Within r2SCAN, AlAsInSb (Pmn2₁) is found to have a calculated band gap of 0.78 eV.
lanthanum gallium telluride (La₂GaTe) (Cmcm) was studied in r2SCAN, where its lattice constant a equals 4.656 Å, its lattice constant b equals 24.51 Å, its lattice constant c equals 4.428 Å, its density equals 6.244 g/cm³, its mean distance to the nearest neighbour equals 3.117 Å and its shortest distance between two atoms equals 2.802 Å.
Boron incorporated on the carbon sublattice (site 2 of 8) in niobium titanium carbide (Nb₃Ti₅C₈) (R3m) (dopant: B, 12.5%) was studied in r²SCAN+rVV10, where its density of states within about 0.4 eV of the Fermi level equals 0.241 states/eV per atom.
Within PBEsol, the (100) surface of Fe4CoPt3 (I4/mmm) (3.8 Å film) is found to have a density of states within about 0.2 eV of the Fermi level of 1.164 states/eV per atom and a largest spin moment on one atom of 3.039 μB.
A (010)-oriented surface of CrIr₂Rh intermetallic (Ama2) (thickness t = 9.3 Å) was studied in PBEsol, where its density of states within about 0.2 eV of the Fermi level equals 1.175 states/eV per atom, its spin polarisation near the Fermi level equals 34.04 % and its largest spin moment on one atom equals 1.155 μB.
Within PBEsol+SOC, zinc incorporated on the lithium sublattice in lithium orthotantalate (Li₃TaO₄) (I4̄3m) (1/12 substitution) is found to have a net spin moment of the cell of 0.988 μB, a largest spin moment on one atom of 0.368 μB and a largest orbital moment on one atom, in size of 0.052 μB.
Substitutional selenium in diamond cubic tin (1/32 substitution) was studied in PBEsol (remark: doubtful: the average over energy may be far from the value at the Fermi level itself, and can even change the other way), where its density of states within about 0.4 eV of the Fermi level equals 0.200 states/eV per atom.
Within rVV10, copper zirconium sulfide (Cu₂ZrS₃) (P2₁/m) (remark: without LO-TO splitting) is found to have a highest zone-center phonon frequency of 375 cm⁻¹.
Within PBEsol, GeO₈SiSn₂ (C2) (remark: doubtful) is found to have a hole mass (harmonic mean over directions) of 4.360 m_e.
The (100) surface of Al4PAs2Sb (I-42m) (14.4 Å film) was studied in LDA, where its electron affinity equals 4.89 eV.
The (11-20) surface of BeZnS2 (Cm) (3.6 Å film) was studied in r2SCAN, where its surface energy equals 0.39 J/m².
A (101̄0)-oriented surface of YHg₃ intermetallic (P6₃/mmc) (thickness t = 11.3 Å) was studied in TM, where its density of states within about 0.2 eV of the Fermi level equals 0.677 states/eV per atom.